| crystal | case | functional | remark | result |
|---|---|---|---|---|
| a free-standing (101) film of 8 cation layers cut from polar orthorhombic (Pca21) ZrO2 | polar axis c, with 2 × (F⁻ added on the positive face and O replaced by F on the negative face) per 37 Å² cell | one-shot HSE06 on r2SCAN+rVV10 orbitals and geometries | this method missed its lab check; the k-mesh can miss a band edge | ionisation energy (from the bulk band edge, polarization's positive face) 8.41 eV; ionisation energy (from the bulk band edge, polarization's negative face) 6.64 eV |
| a free-standing (-111) film of 6 cation layers cut from monoclinic (P21/c) HfO2 | bare, doped with 2 N for O and 1 O vacancy per 44 Å² cell, dopants in the outermost cation layer | one-shot HSE06 on r2SCAN+rVV10 orbitals and geometries | not checked against measurements; the k-mesh can miss a band edge | ionisation energy (face near the dopants) 6.39 eV; ionisation energy (far face) 6.76 eV; electron affinity (face near the dopants) 1.99 eV; electron affinity (far face) 2.36 eV; theoretical band gap (counting any surface states) 4.40 eV |
| free-standing (011) slab of polar orthorhombic (Pca21) Hf0.5Zr0.5O2 with 8 cation layers | c-axis polarization, plane-by-plane Hf/Zr alternation, 1×2 surface supercell, 1 extra O²⁻ on the positive surface and as many missing from the negative surface per 75 Å² | r2SCAN+rVV10 | the same calculation in HSE06 missed its lab check; the k-mesh can miss a band edge | ionisation energy (from the bulk band edge, polarization's positive face) 6.37 eV; ionisation energy (from the bulk band edge, polarization's negative face) 6.54 eV |